Simulation summary

According to DFT (r2SCAN), the CaLaPd4Ga2 (11-20) surface (No. 187) (thickness t = 6.5 Å) (remark: doubtful) has a density of electronic states g(E) within roughly 0.2 eV on either side of the Fermi level of 0.579 states/eV per atom.
At the hybrid DFT (HSE06) level, the (110) surface of IrNi3 (P4/mmm) (5.5 Å film) shows a calculated band-gap energy of 0.00 eV.